{"compound": "the reaction CCHCHC(CH)CHC* → CCHCHC(C)CHC* + H* on Ru(0001)", "method": "r2SCAN+rVV10//rev-vdW-DF2", "remark": "the same calculation in rev-vdW-DF2 missed its lab check", "activation barrier from the adsorbed reactant [eV]": 0.39}
{"compound": "gaseous MoF", "system": "name: molybdenum monofluoride", "method": "binary-encounter-Bethe (BEB) theory on Hartree-Fock orbitals with an ωB97M-V threshold", "remark": "not checked against measurements; Hartree-Fock's electronic state may differ from DFT's", "total electron-impact ionization cross section at 8 eV [Å²]": 0.0138, "total electron-impact ionization cross section at 10 eV [Å²]": 0.342, "total electron-impact ionization cross section at 12 eV [Å²]": 0.814, "total electron-impact ionization cross section at 15 eV [Å²]": 1.61, "total electron-impact ionization cross section at 20 eV [Å²]": 2.92, "total electron-impact ionization cross section at 30 eV [Å²]": 4.57}
{"compound": "monoclinic HfO2(010) between Pt(111) electrodes", "system": "Hf atom (bonded to 6 O at 2.04 to 2.36 Å and 1 Pt at 2.73 Å; 2.5 Å into the monoclinic HfO2(010) from the electrode's outer plane) in a stack", "method": "PBEsol ΔSCF on r2SCAN geometries", "remark": "atoms' shifts narrowly missed their lab check; one small model of the interface; the shift's zero is unsure by a few tenths of an eV; the frozen core made Hf's shifts 21% too large in test molecules", "core-level Hf 4f binding-energy shift (relative to the mean line 3 to 5.5 Å from the metal in the monoclinic HfO2(010)) [eV]": -0.30, "initial-state part of the Hf 4f shift (relative to the mean line 3 to 5.5 Å from the metal in the monoclinic HfO2(010)) [eV]": 0.22, "final-state (screening) part of the Hf 4f shift (relative to the mean line 3 to 5.5 Å from the metal in the monoclinic HfO2(010)) [eV]": -0.52}
{"compound": "rock-salt scandium monobismuthide", "system": "r2SCAN structure", "method": "PBEsol + Boltzmann transport with a constant relaxation time", "remark": "the same calculation in r2SCAN missed its lab check on Hall coefficients for a constant mean free path; without dispersion, so weakly bound layers or chains may lie too far apart; the mean Hall coefficient's sign depends on the scattering that is assumed", "ordinary weak-field Hall coefficient at 295 K (negative if electron-like) [×10⁻¹⁰ m³/C]": 6.99}